compound	symmetry	system	theory	result	observed
RbCdIrCl6	P312	-	DFT (r2SCAN)	a-axis length 6.532 Å; unit-cell parameter c 7.291 Å	-
Sc5Ru4Ga	P4/mmm	Zn substituting for Ga, 1 in every 4 substituted	DFT (r2SCAN)	a-axis length 3.232 Å; unit-cell parameter c 16.10 Å; average distance from the dopant site to its 14 nearest neighbors 3.049 Å; volume change per atom 0.026 %	-
CaLaAgSe3	P2_1/m	-	DFT (r2SCAN)	a-axis length 8.545 Å; b-axis lattice constant 4.184 Å; unit-cell parameter c 9.292 Å	-
BaRuIn3	R-3m	Ag substituting for Ru, 1 in 7	DFT (r2SCAN)	a-axis length 7.369 Å; unit-cell parameter c 8.997 Å; average distance from the dopant site to its 6 nearest neighbors 2.677 Å; volume change per atom 1.121 %	-
Hf3AlN	Cmcm	Ca substituting for Hf (14-fold site), 8.33% Ca	DFT (r2SCAN)	a-axis length 3.321 Å; b-axis lattice constant 11.37 Å; unit-cell parameter c 8.995 Å; average distance from the dopant site to its 2 nearest neighbors 2.407 Å; volume change per atom 2.193 %	-
Nb20LiGa15	Amm2	-	DFT (r2SCAN)	a-axis length 10.86 Å; b-axis lattice constant 13.82 Å; unit-cell parameter c 7.931 Å	-
1T-PtSe2	P-3m1	-	r2SCAN+D3(BJ)	a-axis length 3.729 Å; unit-cell parameter c 5.237 Å	a = 3.732, c = 5.072 Å (CdI2 type)
AgAlS2	P3m1	Se substituting for S (4-fold site), Se doping level: 12.5%	hybrid DFT (HSE06)	a-axis length 3.546 Å; unit-cell parameter c 6.896 Å; average distance from the dopant site to its 4 nearest neighbors 2.488 Å; volume change per atom 2.099 %	-